{"formula": "CuCdZn2O4", "sg": "#6", "xc": "MACE-MPA-0 (machine-learned potential)", "polycrystalline shear modulus in the Voigt-Reuss-Hill approximation [GPa]": 21.35, "polycrystalline Young's modulus (Hill) [GPa]": 57.31}